Calculated properties

regular Si-Si bond plus added chlorine in the near-interface region of SiO2-covered Si(001) (model 2), distance from interface 1 into the Si: 1.9 Å by r2SCAN (remark: one site in one model; the passivant doesn't stay bonded at the defect; the defect moves or rebonds away from this site; its rebonding leaves an atom further out short of a bond; the same calculation in HSE06 missed its lab check) -> E(0/-1) − EV, with EV of Si 0.32 eV